DFT results

crystal & symmetry & case & functional & remark & result \\
\hline
triclinic K$_2$SrTh$_2$Mo$_6$O$_{24}$ & P$\bar{1}$, no. 2 & Ag at the Sr position & r²SCAN, against HSE06's band edges & - & defect donor level below the conduction band edge 2.64 eV; acceptor CTL w.r.t. VBM 1.64 eV; deepest defect level measured from the nearest band edge 1.64 eV \\
alumotantite (aluminium tantalate) & - & C in an interstitial position & r²SCAN, against HSE06's band edges & - & defect donor level below the conduction band edge 1.48 eV; acceptor CTL w.r.t. VBM 4.00 eV; deepest defect level measured from the nearest band edge 2.04 eV \\
monoclinic AsS$_2$ & P2$_1$, no. 4 & Fe at the As position & r²SCAN+rVV10, against HSE06's band edges & - & defect donor level below the conduction band edge 1.92 eV; acceptor CTL w.r.t. VBM 1.35 eV; deepest defect level measured from the nearest band edge 0.70 eV \\
rhombohedral ordered Bi$_2$Te$_{1.5}$S$_{1.5}$ & R3m, no. 160 & I at the Te position & a hydrogen-like model (on r²SCAN+rVV10's band mass) & a hydrogen-like estimate & defect donor level below the conduction band edge 0.00 eV; deepest defect level measured from the nearest band edge 0.00 eV \\